Computed values

compound; space group; system; method; result
TiMnCoGa; F-43m, #216; -0.8% equibiaxial strain in (001); PBEsol+SOC; magnetic moment per atom 0.2 Bohr magnetons per atom
AlRhH6; R-3m, #166; -; PBEsol; ΔEf 0.2 eV/atom